DFT results

Within r2SCAN, InAl2N3 (P61) is found to have a net magnetic moment μ of 0.0 μB per atom. Within r²SCAN+U, Ca7BiCu16O32 (P-4) is found to have a net magnetic moment μ of 0.0 μB per atom. Ni12Ge3Te2 (I4mm) was studied in r²SCAN+rVV10, where its net magnetic moment μ equals 0.0 μB per atom. Within r2SCAN, PtCuAl4 (P4/mmm) is found to have a net magnetic moment μ of 0.0 μB per atom. Bi2SbSe3 (P-3m1) was studied in r²SCAN+rVV10, where its net magnetic moment μ equals 0.0 μB per atom. CuNbO3 (P-1) was studied in r2SCAN, where its net magnetic moment μ equals 0.0 μB per atom. Within r2SCAN, MnSi (Pnma) is found to have a net magnetic moment μ of 0.0 μB per atom. Experimentally, MnSi (P213) has a saturation moment per atom of 0.2 μB (below Curie temperature). Zr4CN3 (P63/mmc) was studied in r2SCAN, where its net magnetic moment μ equals 0.0 μB per atom. KV2O5 (C2/m) was studied in r2SCAN (remark: the magnetic order is undecided), where its net magnetic moment μ equals 0.1 μB per atom. ordered Hf0.875Zr0.125O2 (P-1) was studied in r2SCAN, where its net magnetic moment μ equals 0.0 μB per atom. Ga5V4O16(AsO4)·H2O (P1) was studied in r2SCAN, where its net magnetic moment μ equals 0.0 μB per atom. Within HSE06, Sb2O4(SO4) (P-1) is found to have a net magnetic moment μ of 0.0 μB per atom. HfMo6S14I4Br2Cl6 (C2/m) was studied in r²SCAN+D4, where its net magnetic moment μ equals 0.0 μB per atom. Within r2SCAN, Cr2Be3Si (P4332) is found to have a net magnetic moment μ of 0.0 μB per atom. Sr2AlSbO6 (Fm-3m) was studied in r²SCAN+rVV10, where its net magnetic moment μ equals 0.0 μB per atom. Within r2SCAN, PtZr4C2Cl3 (R-3m) is found to have a net magnetic moment μ of 0.0 μB per atom. Hg2Ru2O7 pyrochlore was studied in r2SCAN, where its net magnetic moment μ equals 0.0 μB per atom. GaTiTe (P4/nmm) was studied in r2SCAN, where its net magnetic moment μ equals 0.0 μB per atom. Pd5CuSn2 (Pbam) was studied in PBEsol, where its net magnetic moment μ equals 0.0 μB per atom. Within rev-vdW-DF2, Sr3Ir (Cmcm) is found to have a net magnetic moment μ of 0.0 μB per atom. Within r2SCAN, Ca4Y2GeSe5 (C2/m) is found to have a net magnetic moment μ of 0.0 μB per atom. Within r2SCAN, Zr5Te4 (I4/m) is found to have a net magnetic moment μ of 0.0 μB per atom. Within r²SCAN+rVV10, InRh3Te2S3 (Pca21) is found to have a net magnetic moment μ of 0.0 μB per atom. GaTaO4 (I41md) was studied in HSEsol, where its net magnetic moment μ equals 0.0 μB per atom. Within vdW-DF-cx, Ta(SeO3)F3 (P3) is found to have a net magnetic moment μ of 0.0 μB per atom. InZr3N5 (Cmcm) was studied in r2SCAN, where its net magnetic moment μ equals 0.0 μB per atom. Ru3Ir (R-3m) was studied in r2SCAN, where its net magnetic moment μ equals 0.0 μB per atom. Cd3Zn7Cl16 (P21/m) was studied in r²SCAN+rVV10, where its net magnetic moment μ equals 0.0 μB per atom. Sc2WO6 (P321) was studied in HSE06, where its net magnetic moment μ equals 0.0 μB per atom. Within r2SCAN, Ba2(SO4)2·H2O (P3121) is found to have a net magnetic moment μ of 0.0 μB per atom. Within HSE06, Ca26RuC27Se9 (P3m1) is found to have a net magnetic moment μ of 0.0 μB per atom. Within HSE06+D3, Cd3(OH)2Cl4 (P3m1) is found to have a net magnetic moment μ of 0.0 μB per atom.